Calculated properties

According to r2SCAN ΔSCF on r2SCAN+rVV10 geometries, a surface As atom (bonded to 3 Ga, and to W of the adsorbate; 0.3 Å below the adsorbate-free surface's top heavy atom) beside the adsorbed product of the step WF6 → WF5* + F* on clean (110)-oriented GaAs surface (coverage 0.74 per nm²) (remark: its lab check passed, but had no case like this; the product may have lower forms) has an initial-state contribution to the As 3d5/2 core-level shift relative to the substrate peak of 0.13 eV.